Simulation summary

- orthorhombic GeS (Pnma), sheet, 1 layer: MS2 (remark: doubtful: it includes the strain energy of another functional's geometry) formation enthalpy -0.22 eV per atom
- BaCuZn2 (R3m): DFT (r2SCAN) formation enthalpy -0.19 eV per atom
- Ta<sub>5</sub>Nb<sub>4</sub> (Fmmm, no. 69): r²SCAN+D3(BJ) formation enthalpy 0.00 eV per atom
- chalcopyrite AgAlSe<sub>2</sub> (I-42d, no. 122): WC (remark: doubtful: it includes the strain energy of another functional's geometry) formation enthalpy -0.57 eV per atom
- ordered BaZnSe<sub>0.5</sub>S<sub>1.5</sub> (Pm, no. 6): hybrid DFT (HSE06) formation enthalpy -1.51 eV per atom
- KLiS (P63/mmc): DFT (r2SCAN) formation enthalpy -1.39 eV per atom
- ordered Mg<sub>0.2</sub>Cd<sub>0.4</sub>Zn<sub>0.4</sub>S (Imm2, no. 44): hybrid DFT (HSE06) formation enthalpy -1.00 eV per atom
- TaMoS2Se2 (P2/m): N12 (remark: doubtful: it includes the strain energy of another functional's geometry) formation enthalpy -0.84 eV per atom
- ZrAuIn (P6<sub>3</sub>mc, no. 186): hybrid DFT (HSE06) (remark: doubtful: it includes the strain energy of another functional's geometry) formation enthalpy -0.52 eV per atom
- InGa3AsSb3 (R3m): DFT (r2SCAN) formation enthalpy -0.23 eV per atom
- NiAg<sub>7</sub>Au<sub>4</sub>In<sub>4</sub> (P-43m, no. 215): DFT (r2SCAN) formation enthalpy -0.05 eV per atom
- ZrNiCuSi<sub>2</sub> (I-4m2, no. 119): DFT (PBEsol) formation enthalpy -0.75 eV per atom
- Ti4VGa3 (I4/mcm): DFT (PBEsol) formation enthalpy -0.45 eV per atom
- PbZnTe<sub>2</sub> (P3m1, no. 156): DFT (r2SCAN) (remark: doubtful: it includes the strain energy of another functional's geometry) formation enthalpy -0.35 eV per atom
- IrCu3Al6 (P3m1): PET-OMAD-S (machine-learned potential) formation enthalpy -0.38 eV per atom
- MoFe4 (I4/m): r²SCAN+rVV10 (remark: doubtful: it includes the strain energy of another functional's geometry) formation enthalpy 0.07 eV per atom
- Sc<sub>5</sub>ZrIn<sub>4</sub> (P4/mmm, no. 123): MS1 (remark: doubtful: it includes the strain energy of another functional's geometry) formation enthalpy -0.44 eV per atom
- HfNbAg<sub>2</sub>Ge<sub>4</sub> (Imma, no. 74): PET-OMat-S (machine-learned potential) formation enthalpy -0.20 eV per atom
- Ta2VFe (Fm-3m): MACE-MPA-0 (machine-learned potential) formation enthalpy -0.06 eV per atom
- Mg<sub>6</sub>AuBi<sub>2</sub> (P-62m, no. 189): r²SCAN+SOC (remark: doubtful: it includes the strain energy of another functional's geometry) formation enthalpy -0.36 eV per atom
- Zr<sub>3</sub>Pt (Pm-3n, no. 223): r²SCAN-L formation enthalpy -0.54 eV per atom
- Y<sub>6</sub>Ru<sub>8</sub>BiSb (P2/m, no. 10): DFT (PBEsol) formation enthalpy -0.24 eV per atom
- La2Ir2Pt4Zn (C2/m): r²SCAN+rVV10 (remark: doubtful: it includes the strain energy of another functional's geometry) formation enthalpy -0.70 eV per atom
- Sc<sub>2</sub>ZrGa<sub>2</sub> (P4/mbm, no. 127): DFT (PBEsol) formation enthalpy -0.52 eV per atom